{"formula": "GaCdCuS3", "sg": "P-4, tetragonal", "xc": "r2SCAN+rVV10", "cell volume per atom [Å³ per atom]": 20}
{"formula": "ZrIr7N16", "sg": "P1", "xc": "r2SCAN", "cell volume per atom [Å³ per atom]": 9}
{"formula": "Zr8N5", "sg": "R-3m, rhombohedral", "xc": "r2SCAN", "cell volume per atom [Å³ per atom]": 15}
{"formula": "AgNa2P", "sg": "Cmcm, orthorhombic", "xc": "r2SCAN", "cell volume per atom [Å³ per atom]": 21}
{"formula": "CoCu3Al4", "sg": "P4/mmm", "xc": "r2SCAN", "cell volume per atom [Å³ per atom]": 12}
{"formula": "Rb2In7Bi", "sg": "P-4m2", "xc": "r2SCAN+rVV10", "cell volume per atom [Å³ per atom]": 32}
{"formula": "Ga2SbTe3", "sg": "Immm, orthorhombic", "xc": "r2SCAN+rVV10", "cell volume per atom [Å³ per atom]": 27}
{"formula": "ZnPtO3", "sg": "R-3", "xc": "r2SCAN", "cell volume per atom [Å³ per atom]": 11}
{"formula": "pyrochlore Zr2Y2O7", "xc": "r2SCAN+rVV10", "cell volume per atom [Å³ per atom]": 13}
{"formula": "Ca2Ga2GeO7", "sg": "P21", "xc": "r2SCAN", "cell volume per atom [Å³ per atom]": 13}
{"formula": "Nb6InTe8", "sg": "P-6, hexagonal", "xc": "r2SCAN", "cell volume per atom [Å³ per atom]": 25}
{"formula": "Heusler AlMnNi2", "xc": "r2SCAN+rVV10", "cell volume per atom [Å³ per atom]": 12}
{"formula": "Na4P2Se6", "sg": "Cmce, orthorhombic", "xc": "r2SCAN+rVV10", "cell volume per atom [Å³ per atom]": 26}
{"formula": "AlSe", "sg": "P63/mmc", "xc": "optB86b-vdW", "cell volume per atom [Å³ per atom]": 25}
{"formula": "W3Ta13", "sg": "Amm2, orthorhombic", "xc": "r2SCAN", "cell volume per atom [Å³ per atom]": 18}
{"formula": "Ru3P2", "sg": "P-3", "xc": "r2SCAN", "cell volume per atom [Å³ per atom]": 14}